Computed values

orthorhombic WNbCsO<sub>6</sub> (Imma, No. 74)
functional: r2SCAN with spin–orbit coupling
spin splitting ΔE<sub>VB</sub>: 0.00 meV
linear spin-splitting coefficient for holes: 0.00 eV Å
conduction-band spin splitting: 0.00 meV
coefficient α of the linear-in-k spin splitting in the conduction band: 0.00 eV Å

KCuRe2O8 (P-3)
functional: r2SCAN with spin–orbit coupling
spin splitting ΔE<sub>VB</sub>: 0.00 meV
linear spin-splitting coefficient for holes: 0.00 eV Å
conduction-band spin splitting: 0.00 meV
coefficient α of the linear-in-k spin splitting in the conduction band: 0.00 eV Å

orthorhombic RbLiB<sub>2</sub>H<sub>8</sub> (Cmc2<sub>1</sub>, No. 36)
functional: r2SCAN with spin–orbit coupling
spin splitting ΔE<sub>VB</sub>: 0.00 meV
conduction-band spin splitting: 0.00 meV

rhombohedral SnCdNa<sub>2</sub>Cl<sub>6</sub> (R3, No. 146)
functional: r2SCAN with spin–orbit coupling
spin splitting ΔE<sub>VB</sub>: 0.00 meV
conduction-band spin splitting: 0.00 meV
coefficient α of the linear-in-k spin splitting in the conduction band: 0.10 eV Å

monoclinic TaRbO<sub>3</sub> (C2/m, No. 12)
functional: r2SCAN with spin–orbit coupling
spin splitting ΔE<sub>VB</sub>: 0.00 meV
linear spin-splitting coefficient for holes: 0.00 eV Å
conduction-band spin splitting: 0.00 meV
coefficient α of the linear-in-k spin splitting in the conduction band: 0.00 eV Å

triclinic C<sub>20</sub>H<sub>12</sub>N<sub>2</sub>O<sub>4</sub>Pb (P-1, No. 2)
functional: r2SCAN with spin–orbit coupling
spin splitting ΔE<sub>VB</sub>: 0.00 meV
linear spin-splitting coefficient for holes: 0.00 eV Å
conduction-band spin splitting: 0.00 meV
coefficient α of the linear-in-k spin splitting in the conduction band: 0.00 eV Å

triclinic (C<sub>4</sub>H<sub>6</sub>O<sub>4</sub>)(CH<sub>4</sub>N<sub>2</sub>S)<sub>2</sub> (P-1, No. 2)
functional: r2SCAN with spin–orbit coupling
spin splitting ΔE<sub>VB</sub>: 0.00 meV
linear spin-splitting coefficient for holes: 0.00 eV Å
conduction-band spin splitting: 0.00 meV
coefficient α of the linear-in-k spin splitting in the conduction band: 0.00 eV Å

tetragonal InCd<sub>2</sub>NaO<sub>4</sub> (I-42m, No. 121)
functional: r2SCAN with spin–orbit coupling
spin splitting ΔE<sub>VB</sub>: 0.00 meV
conduction-band spin splitting: 0.00 meV

orthorhombic Mg<sub>2</sub>SbO<sub>6</sub>As (Cmcm, No. 63)
functional: r2SCAN with spin–orbit coupling
spin splitting ΔE<sub>VB</sub>: 0.00 meV
linear spin-splitting coefficient for holes: 0.00 eV Å
conduction-band spin splitting: 0.00 meV
coefficient α of the linear-in-k spin splitting in the conduction band: 0.00 eV Å

trigonal Ac<sub>2</sub>TeSe<sub>2</sub> (P-3m1, No. 164)
functional: r2SCAN with spin–orbit coupling
spin splitting ΔE<sub>VB</sub>: 0.00 meV
linear spin-splitting coefficient for holes: 0.00 eV Å
conduction-band spin splitting: 0.00 meV
coefficient α of the linear-in-k spin splitting in the conduction band: 0.00 eV Å

K2H2P2O6·2H2O (P21/c)
functional: r2SCAN with spin–orbit coupling
spin splitting ΔE<sub>VB</sub>: 0.00 meV
linear spin-splitting coefficient for holes: 0.00 eV Å
conduction-band spin splitting: 0.00 meV
coefficient α of the linear-in-k spin splitting in the conduction band: 0.00 eV Å

Al2Se3 (I41md)
functional: r2SCAN with spin–orbit coupling
spin splitting ΔE<sub>VB</sub>: 0.00 meV
conduction-band spin splitting: 0.00 meV
coefficient α of the linear-in-k spin splitting in the conduction band: 0.06 eV Å

monoclinic Ag<sub>6</sub>V<sub>2</sub>O<sub>13</sub>As<sub>2</sub> (C2/c, No. 15)
functional: r2SCAN with spin–orbit coupling
spin splitting ΔE<sub>VB</sub>: 0.00 meV
linear spin-splitting coefficient for holes: 0.00 eV Å
conduction-band spin splitting: 0.00 meV
coefficient α of the linear-in-k spin splitting in the conduction band: 0.00 eV Å

orthorhombic TiCaN<sub>2</sub> (Pna2<sub>1</sub>, No. 33)
functional: r2SCAN with spin–orbit coupling
spin splitting ΔE<sub>VB</sub>: 0.00 meV
conduction-band spin splitting: 2 meV

orthorhombic SrRbBr<sub>2</sub>Cl (Cmcm, No. 63)
functional: r2SCAN with spin–orbit coupling
spin splitting ΔE<sub>VB</sub>: 0.00 meV
linear spin-splitting coefficient for holes: 0.00 eV Å
conduction-band spin splitting: 0.00 meV
coefficient α of the linear-in-k spin splitting in the conduction band: 0.00 eV Å

tetragonal SnIn<sub>2</sub>GeBr<sub>6</sub> (P4mm, No. 99)
functional: r2SCAN with spin–orbit coupling
spin splitting ΔE<sub>VB</sub>: 6 meV
linear spin-splitting coefficient for holes: 0.55 eV Å
conduction-band spin splitting: 66 meV
coefficient α of the linear-in-k spin splitting in the conduction band: 1.4 eV Å